Simulation summary

Compound & System & Theory & Mean bond length from Co to the ligand's phenolic O [Å] & d_avg(Co–OH₂) [angstrom] & Number of hydrogen bonds donated to outer-sphere water molecules & Number of H-bonds accepted from outer-shell waters \\
\hline
aqueous-phase [Co(C6H4O2)(H2O)4] & octahedral, quartet, ligand bound by 2 phenolic O; ligand, in any protonation state: catecholate & B3LYP-D4/C-PCM with 12 explicit outer waters & 2.069 & 2.168 & 8 & 5 \\